Compound & Theory & Remark & Energy of the configuration with broken surface bonds relative to the lowest-energy intact one [eV] \\
\hline
a 5-atom Ni cluster on α-cristobalite SiO2(101) with 4.9 F per nm² & r²SCAN+rVV10 & this method missed its lab check; reactions weren't searched for, so a lower one may exist & 0.03 \\
Ta 5-mer on Si(111) with a complete CH$_{3}$ termination of one CH$_{3}$ on every top Si atom & r²SCAN+rVV10 & this method missed its lab check; reactions weren't searched for, so a lower one may exist & -2.56 \\